DFT results

tetragonal MgZr2Ag in P4mm / r²SCAN / permittivity at 633 nm (ε1) -8.9 / permittivity at 633 nm (ε2) 25